DFT results

According to hybrid DFT (HSE06), a vacancy on the Si site near the SiO2-on-4H-SiC(11-20) interface (in 4H-SiC, 3.8 Å from interface 1, site coordinated by 4 C) (remark: one site in one model; this method missed its lab check) has a Fermi level above the 4H-SiC VBM at which charge states -1 and -2 have equal formation energy of 2.41 eV, a -1/-2 charge-transition level with respect to the 4H-SiC CBM, positive below it of 0.73 eV, a -1/-2 trap level above the valence band edge of amorphous SiO2 of 4.80 eV, a thermodynamic transition level (-1/-2), energy below the conduction band minimum of amorphous SiO2 of 2.67 eV, a Fermi level above the 4H-SiC VBM at which charge states -2 and -3 have equal formation energy of 2.88 eV and a -2/-3 charge-transition level with respect to the 4H-SiC CBM, positive below it of 0.25 eV.